Calculated properties

| Crystal | Symmetry | Case | Method | Remark | Relative energy of the true interstitial configuration, referenced to the most stable configuration with the atom on a host site [eV] |
|---|---|---|---|---|---|
| NbB2 (niobium boride) | P6/mmm | diffusion of interstitial W | RPBE on r2SCAN geometries | not checked against measurements | 1.13 |
| RuSi (ruthenium silicide) | Pm-3m | diffusion of interstitial vanadium | RPBE on r2SCAN geometries | not checked against measurements | 0.16 |
| Nb2N (niobium nitride) | P-31m | diffusion of interstitial Ta | PBEsol on r2SCAN geometries | not checked against measurements; a lower, disordered structure isn't counted | 0.35 |